| Crystal | Space group | System | Method | Remark | Surface energy [J/m2] |
|---|---|---|---|---|---|
| MgHg2ZnS4 (120) surface | Pmn2_1, orthorhombic | - | r2SCAN | - | 0.3 |
| Ir4Be3Si (211) surface | I4/mmm, tetragonal | - | r2SCAN | - | 2.9 |
| Lu2Zr4Ga3N3 (310) surface | Cmcm, orthorhombic | - | r2SCAN | - | 1.5 |
| Ti3P (150) surface | I-4, tetragonal | - | r2SCAN | - | 2.2 |
| RbBeNbO4 (0001) surface | P31c, trigonal | - | r2SCAN | - | 0.5 |
| Zr3P (321) surface | I-4, tetragonal | - | r2SCAN | - | 1.9 |
| Cr5B6 (131) surface | Cmmm, orthorhombic | no spin | PBEsol | - | 2.8 |
| Cd3Zn13O2S14 | P-4m2 | (100) surface | r2SCAN | perhaps lowered by a distortion | 0.6 |
| ZrTi2W2AlC4 (10-16) surface | P6_3/mmc, hexagonal | - | r2SCAN | - | 2.5 |
| MgZr3N (0001) surface | P3m1, trigonal | - | r2SCAN | - | 1.1 |
| La2ScAlO6 | I4/m | (100) surface | r2SCAN | - | 1.2 |
| SrCuAlSi2S7 (01-13) surface | P3_1, trigonal | - | r2SCAN | may be polar | 0.4 |
| TiRu6Si5 | Cmmm | (100) surface | r2SCAN | - | 1.9 |
| ZrReSi (100) surface | P4_122, tetragonal | - | r2SCAN | - | 1.9 |
| Zr4Ta5Os2Al (102) surface | Amm2, orthorhombic | - | r2SCAN | - | 2.6 |
| K2BaCaNb2O8 (01-11) surface | P-3m1, trigonal | - | r2SCAN | - | 0.5 |
| ErIrB4 | Pbam | (111) surface | r2SCAN | - | 2.5 |
| β-MgPd3 (221) surface | Pm-3m, cubic | - | r2SCAN | - | 1.5 |
| ZnCr3O4 (10-1) surface | Cm, monoclinic | - | r2SCAN | perhaps lowered by a distortion | 0.4 |
| Zn2Mn3Cr4GeSe3S5 (2-1-11) surface | P31m, trigonal | - | r2SCAN | - | 0.5 |
| HfTa3N6 (10-2) surface | P2_1/m, monoclinic | - | r2SCAN | - | 1.5 |
| BaCuAlSi2S7 (01-12) surface | P3_1, trigonal | - | r2SCAN | may be polar | 0.5 |
| Hf6PtSb2 (10-11) surface | P-62m, hexagonal | - | r2SCAN | - | 1.9 |
| ZrTa2C2 (01-15) surface | R-3m, rhombohedral | - | r2SCAN | - | 2.2 |